Q: What does rev-vdW-DF2 give for the reaction Ru(chd)(CO)* → Ru(CO)* + chd* on Al/Ru-terminated RuAl(110) (chd: 1,3-cyclohexadiene) (remark: the saddle has no imaginary mode on a rigid slab; close to its periodic image, so may depend on the cell's size; DFT didn't follow the whole path)?
A: The stretched Ru-C bond length in the TS geometry (bond breaking) is 2.90 angstrom, the net charge on the adsorbate at the saddle point (Bader partitioning) is -1.71 e and the ZPE difference between transition state and initial state is -0.01 eV.